r²SCAN+rVV10 run on w-Al0.67Sc0.33N(0001) capacitor (Mo(110) electrodes, shorted, V = 0), 8 cation planes thick, ordered alloy with zigzag chains of the rarer cation, bcc Mo strained to fit the film, abrupt single-domain model, with Pt in place of the metal of the electrode's first plane at its top interface, polarized toward the top interface, at the interface that the polarization points toward (remark: not checked against measurements; an electrode reconstructed) finished: distance from the film's outermost cations to the electrode's first plane = 2.43 Å, buckling of the electrode's first plane = 0.39 Å, Bader charge of the nearer half of the electrode = -5.31 e/nm², mean Bader charge of the film's outermost N = -2.18 e, greatest height of the film's N beyond its outermost cations = -0.48 Å
r²SCAN+rVV10 run on orthorhombic (Pca2_1) ZrO2(001) ferroelectric capacitor with Mo(110) electrodes at zero bias, 8 cation planes thick, bcc Mo strained to fit the film, abrupt single-domain model, polarization counted from cubic fluorite, with 1/2 O removed and 1/2 F added for each outermost cation at its top interface, polarized away from the top interface, at the interface that the polarization points toward (remark: not checked against measurements; the film reconstructed here) finished: distance from the film's outermost cations to the electrode's first plane = 2.57 Å, buckling of the electrode's first plane = 0.31 Å, Bader charge of the nearer half of the electrode = 0.44 e/nm², mean Bader charge of the film's outermost O = -1.26 e, greatest height of the film's O beyond its outermost cations = 1.12 Å